Simulation summary

SrCa2Ga2 (I4/mmm), (1 0 0) slab, film 14.5 angstroms in thickness
functional: r2SCAN+SOC
density of states within about 0.2 eV of the Fermi level: 0.724 states/eV per atom

VMo5 (Cmmm), (100) surface, 4.4 Å film
functional: r2SCAN meta-GGA
remark: doubtful
density of states within about 0.2 eV of the Fermi level: 1.117 states/eV per atom

AgFeO2, (001) thin film, ~10 Å thick, indexed on the ordered crystal's axes
functional: r2SCAN meta-GGA
density of states within about 0.2 eV of the Fermi level: 0.415 states/eV per atom
spin polarisation near the Fermi level: -11.27 %
largest spin moment on one atom: 3.973 μB

HfNi3Ge2 (P63/mmc), (10-10) surface, 3.5 Å film
functional: DFT (PBEsol)
density of states within about 0.2 eV of the Fermi level: 0.997 states/eV per atom

PdCu8, (100) thin film, roughly 12 Å in thickness, a {110} face of the cubic parent, outermost copper substituted with zinc
functional: WC
density of states within about 0.2 eV of the Fermi level: 0.324 states/eV per atom

Y2Cu2GeSn (P3m1), (11-20) surface, 6.5 Å film
functional: BEEF-vdW
density of states within about 0.2 eV of the Fermi level: 0.652 states/eV per atom

VSn2 (P6222), (0001) slab, film 7.3 angstroms in thickness
functional: r2SCAN meta-GGA
density of states within about 0.2 eV of the Fermi level: 0.531 states/eV per atom
spin polarisation near the Fermi level: -33.69 %
largest spin moment on one atom: 2.713 μB

Pt4NiCu4 (I4/mmm), (0 0 1) slab, film 3.7 angstroms in thickness
functional: DFT-LDA
density of states within about 0.2 eV of the Fermi level: 1.236 states/eV per atom
spin polarisation near the Fermi level: -41.15 %
largest spin moment on one atom: 0.875 μB

rock-salt SnAs
functional: DFT-LDA
density of states within about 0.2 eV of the Fermi level: 0.327 states/eV per atom
mean Fermi velocity: 14.61 10⁵ m/s

YTiIr2Al (I-4m2), (1 0 0) slab, film 8.0 angstroms in thickness
functional: r2SCAN+SOC
density of states within about 0.2 eV of the Fermi level: 0.762 states/eV per atom

Ti5NbZn6 (Immm), (001) surface, 11.9 Å film
functional: r2SCAN meta-GGA
density of states within about 0.2 eV of the Fermi level: 0.635 states/eV per atom
spin polarisation near the Fermi level: -3.05 %
largest spin moment on one atom: 1.327 μB

Pd4Ag (Immm), (001) surface, 20.8 Å film
functional: N12
density of states within about 0.2 eV of the Fermi level: 1.763 states/eV per atom

LaAg2Si2 (I4/mmm), (1 0 0) slab, film 4.3 angstroms in thickness
functional: HSEsol
density of states within about 0.2 eV of the Fermi level: 0.361 states/eV per atom

MgPd4Sn2 (R-3m), (0001) slab, film 21.7 angstroms in thickness
functional: optB88-vdW
density of states within about 0.2 eV of the Fermi level: 0.456 states/eV per atom

TaSnSe2 (P-6m2), (11-20) slab, film 8.5 angstroms in thickness
functional: r2SCAN meta-GGA
density of states within about 0.2 eV of the Fermi level: 0.338 states/eV per atom

SrZnGa2 (Cmcm), (0 1 0) slab, film 10.6 angstroms in thickness
functional: BEEF-vdW
remark: doubtful
density of states within about 0.2 eV of the Fermi level: 0.392 states/eV per atom